Calculated properties

Compound; Case; Theory; Remark; +1/-1 trap level above the valence band edge of amorphous Al2O3 [eV]
F-decorated O vacancy near the interface of amorphous Al2O3 on amorphous SiO2; 5.2 Å from interface 1 on the amorphous Al2O3 side; TASK; "one site in one model; includes a wider rearrangement of the stack; the same calculation in HSE06 missed its lab check"; 4.79